DFT results

* ZrTi₃Pd₂ (Amm2): EAM (force field) bulk elastic modulus 143 GPa
* Nb4Si3GeSe4 (I-42m): LDA ΔH_f -0.67 eV atom⁻¹